{"formula": "triclinic Sc3Te2S2", "sg": "P-1", "case": "phosphorus at the sulfur position, site fraction 1/10", "xc": "r²SCAN+rVV10", "electronic DOS in a window of about ±0.4 eV centered on the Fermi energy [states/eV per atom]": 0.282}
{"formula": "tetragonal Ga4Zn3PtLa2", "sg": "P-4m2", "case": "neutral platinum monovacancy, 40-atom simulation cell", "xc": "DFT (r2SCAN)", "electronic DOS in a window of about ±0.4 eV centered on the Fermi energy [states/eV per atom]": 0.413}
{"formula": "tetragonal Pd4ScBa2Sb3", "sg": "P-4m2", "xc": "AM05", "electronic DOS in a window of about ±0.4 eV centered on the Fermi energy [states/eV per atom]": 0.580}
{"formula": "gamma-nickel", "case": "substitutional rhenium, site fraction 1/27", "xc": "HSE12s", "remark": "doubtful: the cells may be in different spin or electronic states, so their differences needn't come from the stated change", "electronic DOS in a window of about ±0.4 eV centered on the Fermi energy [states/eV per atom]": 0.218, "spin polarization ratio near the Fermi energy [%]": -3.34, "net spin magnetization integrated over the cell [μ_B]": 26.12, "largest local spin magnetic moment μ_spin [μ_B]": 1.165}
{"formula": "W2CoPt", "sg": "I4/mmm", "xc": "HSE12s", "electronic DOS in a window of about ±0.4 eV centered on the Fermi energy [states/eV per atom]": 0.414}
{"formula": "mu-phase Ni7Ta6", "xc": "DFT (r2SCAN)", "electronic DOS in a window of about ±0.4 eV centered on the Fermi energy [states/eV per atom]": 0.969}
{"formula": "Sc3Ir2NiSn3", "sg": "P-62m", "case": "In substituting for Sn, 16.7% In", "xc": "DFT (r2SCAN)", "electronic DOS in a window of about ±0.4 eV centered on the Fermi energy [states/eV per atom]": 0.381}
{"formula": "orthorhombic ruthenium dinitride", "sg": "Pnnm", "case": "cadmium at the ruthenium position, site fraction 1/8", "xc": "DFT (PBEsol)", "electronic DOS in a window of about ±0.4 eV centered on the Fermi energy [states/eV per atom]": 0.396}
{"formula": "orthorhombic Ga4CuAu3Sr2", "sg": "C222", "case": "neutral interstitial copper, 30-atom simulation cell", "xc": "DFT (PBEsol)", "electronic DOS in a window of about ±0.4 eV centered on the Fermi energy [states/eV per atom]": 0.407}
{"formula": "V9Te2Se6", "sg": "P1", "xc": "DFT (PBEsol)", "electronic DOS in a window of about ±0.4 eV centered on the Fermi energy [states/eV per atom]": 0.682, "mixing energy relative to V9Se8 and V9Te8 in the P1 structure [meV per atom]": 19.48}
{"formula": "C54 TiSi2", "sg": "Fddd", "case": "Rh substituting for Ti, 25% Rh", "xc": "SOGGA", "electronic DOS in a window of about ±0.4 eV centered on the Fermi energy [states/eV per atom]": 0.393}
{"formula": "tetragonal ZnRu5Nb4", "sg": "P4/mmm", "case": "neutral zinc monovacancy, 40-atom simulation cell", "xc": "BEEF-vdW", "electronic DOS in a window of about ±0.4 eV centered on the Fermi energy [states/eV per atom]": 0.995}